r2SCAN+rVV10 gives an N atom (bonded to 2 C and Si, and to Si of the surface) of intact adsorbed SiMe3(NMe2) on F-terminated α-cristobalite SiO₂(101) (4.9 F/nm²) (coverage 0.61 × 10¹⁴ cm⁻²) a nitrogen–carbon bond length of 1.49 Å, a nitrogen–silicon bond length of 1.85 Å, a N–Si bond length to the surface of 2.07 Å and a Δz above the uppermost heavy atom of the adsorbate-free surface of 0.6 Å.

r2SCAN+rVV10 gives an N atom (in C8H24N4Ta; bonded to 2 C and Ta; one of 2 alike) of reacted Ta(NMe2)5 (split into C8H24N4Ta (on Al and O) and C2H6N (on Al)) on clean (0001)-oriented α-Al₂O₃ surface (coverage 0.73 × 10¹⁴ cm⁻²) (remark: other products may be lower) a nitrogen–carbon bond length of 1.46 Å, a nitrogen–tantalum bond length of 2.01 Å and a Δz above the uppermost heavy atom of the adsorbate-free surface of 4.3 Å.